Simulation summary

We ran r2SCAN meta-GGA on the (001) surface of GeSi3C4 (I-42m) (remark: may be polar) and found that its surface energy per unit area is 3.06 J m-2.
We ran r2SCAN meta-GGA on LiRu2O4 (Fd-3m) and found that its net spin moment is 0.43 μ_B/atom.
When orthorhombic NdTiNbO6 (neodymium titanium niobium oxide) (Pna21) is calculated with r²SCANh, the average volume per atom is 12.2 A^3/atom.
In experiments on ZrSiO4 (I41/amd), the thermal conductivity is 6.1 W/(m K) (zircon, ceramic). When zircon (ZrSiO4) (temperature: 300) is calculated with Boltzmann equation in r²SCAN, the direction-averaged lattice contribution to the thermal conductivity at 300 K from Boltzmann transport theory at the r2SCAN level is 21.07 W/(m·K), the minimum principal component of κph(300 K) from the BTE at the r²SCAN level is 19.75 W/(m·K), the lattice thermal conductivity anisotropy ratio κ_max/κ_min at 300 K (BTE, r2SCAN) is 1.20, the mean ratio of phonon line width to phonon frequency at 300 K (DFT-BTE, r2SCAN) is 0.90 % and the coherence fraction κC/(κP + κC) at 300 K from r2SCAN BTE calculations is 2.00 %.
When a (0001)-oriented surface of hexagonal SmNiP (samarium nickel phosphide) (P63/mmc) (NSP calculation) is calculated with r2SCAN meta-GGA, the surface energy per unit area is 1.78 J m-2.
We ran r2SCAN meta-GGA on Ni5SbTe2 (I4/mmm) and found that its phonon contribution to the resistivity at T = 300 K along the best-conducting axis is 20.25 micro-ohm cm, its ratio of the resistivity along the least conductive direction to that along the most conductive is 11.14, its electrical resistivity due to phonon scattering at 77 K, calculated with Ziman's formula and the r2SCAN functional is 5.23 micro-ohm cm, its phonon-limited temperature coefficient of resistivity α (r2SCAN, 300 K) is 0.354 % per K, its Drude momentum relaxation time at T = 300 K calculated with r²SCAN is 11.5 fs and its unscreened plasma frequency ωp from the r²SCAN functional is 3.83 eV.
When monoclinic YBe2B2O7H (C2) is calculated with HSE06 with spin-orbit coupling, the calculated band gap is 7.33 eV.
We ran HSE06 hybrid DFT on FeF2 (Pa-3) and found that its calculated band gap is 3.76 eV.
We ran phonons alone in PBEsol, with the spins held in order, at 300 K on orthorhombic Mn-Fe-Ga compound Mn2Fe3Ga3 (Cmmm) and found that its electron-phonon resistivity ρe-ph at T = 300 K is 39.03 micro-ohm cm and its mean free path of conduction electrons at 300 K limited by lattice vibrations alone is 10.0 nm.
We ran HSE06 hybrid DFT on tetragonal DyAgSe2 (dysprosium silver selenide) (I41md) and found that its HSE06 max(⟨me*⟩, ⟨mh*⟩) is 0.41 m_e and its e–h direction contrast at the HSE06 level is 18.3.
When trigonal Ba-Pd compound Ba2Pd (P-3m1) is calculated with r²SCAN, for the best-conducting or the mean polarisation (remark: above a zero of ε1 at 1.53 eV that is too damped to count), the energy of the lowest-lying plasmon mode for the most conducting or the mean polarization is 5.80 eV.
When orthorhombic DyCsSb2TeSe4 (Pnma) is calculated with HSE06 hybrid DFT (remark: 4f levels left out), the calculated smallest direct gap is 1.50 eV.
When Mo2F (P-3m1) is calculated with G0W0 from r²SCAN, the excited-electron lifetime at 2 eV from one-shot GW is 4.8 fs, the mean free path for inelastic scattering of 2 eV electrons at the G0W0 level is 2.2 nm, the mean free path for inelastic scattering of 5 eV electrons at the G0W0 level is 1.1 nm, the τh at 2 eV (G₀W₀) is 4.0 fs and the inelastic scattering length of holes at 2 eV in the G0W0 approximation is 0.9 nm.
We ran HSE06 hybrid DFT on cubic Nb3Sb2Te5 (I-43m) and found that its calculated band gap is 1.26 eV.
We ran r2SCAN meta-GGA on orthorhombic strontium hafnium oxide (Pnma) and found that its energy released on reacting with solid Si is 0.00 eV per Si atom and its first-step mass gain due to Si uptake is 0.0 %.
We ran HSE06 hybrid DFT on rhombohedral MgCdSn2O6 (magnesium cadmium tin oxide) (R3) and found that its calculated band gap is 3.54 eV.